{"compound": "the gas-phase ligand exchange SnH3(CH3) + AlH3 → SnH4 + AlH2(CH3)", "method": "ωB97X-D3(BJ)", "ΔS‡(298 K, 1 bar) relative to separated reactants on the singlet surface [J/(mol K)]": -140.8, "vibrational zero-point component of Δ‡H on the singlet PES referenced to the separated reactants [kJ/mol]": 10.9}
{"compound": "In at the coincidence interface of Mo(110) with N-terminated TiN(111)", "system": "one solute atom per 0.98 nm², matched at 14:13 surface cells, rotated by 0.8°, TiN strained by 0.2% and -2.7%", "method": "PBEsol", "remark": "the same calculation in r2SCAN missed its lab check; an idealized interface, with no sites tried inside the TiN; the fracture surfaces are metastable", "Δ(2γ_int) per solute atom in the Rice-Wang model, solute on the TiN fracture surface (negative = embrittling) [eV]": -2.18}